[r²SCAN] RuAl (Pm-3m), under a constant hydrostatic pressure of 8 GPa, in shear on (110) along [001], other stresses relaxed, stress and strain counted from the hydrostatic state (remark: run without spin, though a magnetic state lies lower at the highest stress): bond distance r_Ru–Al (bond with the largest elongation, shear strain 17.5%) = 2.829 Å